With ωB97M-V//ωB97X-D3(BJ), we obtain for gaseous FeF⁻ (anion of: iron monofluoride) a spin multiplicity of the ground state of 5.

With ωB97M-V//PBE0-D3(BJ), we obtain for gaseous Ti(OH)3 a ground-state spin multiplicity of 2.

Calculations on gaseous Mo(OAc)3⁺ (cation of: tris(acetato)molybdenum) with ωB97M-V//ωB97X-D3(BJ) yield a spin multiplicity of the ground state of 3.

With ωB97M-V//ωB97X-D3(BJ), we obtain for gaseous RuF3 (name: ruthenium trifluoride) a spin multiplicity of the ground state of 4.

Calculations on gaseous Ru(cyclo[C(CHCH3)CHCHCHCH])(EtCp) with ωB97M-V//ωB97X-D3(BJ) yield a ground-state spin multiplicity of 2.

Calculations on gaseous Ru(Me-amd)⁺ (cation of: (N,N'-dimethylacetamidinato)ruthenium) with ωB97M-V//ωB97X-D3(BJ) yield a spin multiplicity of the ground state of 3.

Calculations on gaseous AlCp (name: (cyclopentadienyl)aluminium) with ωB97M-V//ωB97X-D3(BJ) yield a spin multiplicity of the ground state of 1.

Calculations on gaseous Co(OAc)⁻ (rearranged, anion of: (acetato)cobalt) with ωB97M-V//ωB97X-D3(BJ) yield a spin multiplicity of the ground state of 4.

With ωB97M-V//ωB97X-D3(BJ), we obtain for gaseous SnCl2Br⁺ (cation of: bromodichlorotin) a spin multiplicity of the ground state of 1.

Calculations on gaseous W(OH)2⁻ (anion of: dihydroxotungsten) with ωB97M-V//ωB97X-D3(BJ) yield a spin multiplicity of the ground state of 4.

Calculations on gaseous WO2F with ωB97M-V//PBE0-D3(BJ) yield a ground-state spin multiplicity of 2.

Calculations on gaseous IrCp(OH2) (name: aqua(cyclopentadienyl)iridium) with ωB97M-V//ωB97X-D3(BJ) (remark: a ground state's spin is unsure) yield a spin multiplicity of the ground state of 3.

Calculations on gaseous Al(NH2)2⁺ (cation of: diamidoaluminium) with ωB97M-V//ωB97X-D3(BJ) yield a spin multiplicity of the ground state of 1.

With ωB97M-V//ωB97X-D3(BJ), we obtain for gaseous V(NMe2)3 (name: tris(dimethylamido)vanadium) a spin multiplicity of the ground state of 3.

With ωB97M-V//ωB97X-D3(BJ), we obtain for gaseous RuF(CO)3⁻ (anion of: tricarbonylfluororuthenium) a spin multiplicity of the ground state of 1.

With ωB97M-V//ωB97X-D3(BJ), we obtain for gaseous TiI⁻ (anion of: titanium monoiodide) a spin multiplicity of the ground state of 3.

Calculations on gaseous TeI⁺ (cation of: tellurium monoiodide) with ωB97M-V//ωB97X-D3(BJ) yield a spin multiplicity of the ground state of 3.

Calculations on gaseous In(mmp) (mmp: 1-methoxy-2-methyl-2-propoxo) with ωB97M-V//PBE0-D3(BJ) yield a ground-state spin multiplicity of 1.

Calculations on gaseous RhF2⁻ (anion of: rhodium difluoride) with ωB97M-V//ωB97X-D3(BJ) yield a spin multiplicity of the ground state of 3.

With ωB97M-V//PBE0-D3(BJ), we obtain for gaseous TaCl (remark: spin-orbit coupling is treated only roughly; a ground state's spin is unsure; the program warned about an electronic state) a ground-state spin multiplicity of 3.

With ωB97M-V//ωB97X-D3(BJ), we obtain for gaseous RhBr(CO)⁻ (anion of: bromo(carbonyl)rhodium) a spin multiplicity of the ground state of 2.

With ωB97M-V//ωB97X-D3(BJ), we obtain for gaseous RuF(CO)⁻ (anion of: carbonylfluororuthenium) a spin multiplicity of the ground state of 3.

With ωB97M-V//ωB97X-D3(BJ), we obtain for gaseous TiCl3(NH3)⁺ (cation of: amminetrichlorotitanium) a spin multiplicity of the ground state of 1.

With ωB97M-V//ωB97X-D3(BJ), we obtain for gaseous PtCl4⁻ (anion of: platinum tetrachloride) a spin multiplicity of the ground state of 2.